Computed values

Formula	Case	Functional	Remark	CBM weight on layer 5 from the bottom [%]	CBM weight on layer 6 from the bottom [%]
a 6-layer stack of MoS2 in AbA BcB CaC AbA CaC BcB stacking	sites lettered from the bottom, anions in capitals	r2SCAN+rVV10	not checked against measurements	0.00	0.00
AbA-BcB-AbA-BcB-CaC-AbA-stacked 6L WS2	sites labeled bottom to top, uppercase for anions and lowercase for cations	rev-vdW-DF2 with spin-orbit coupling	not checked against measurements	6	1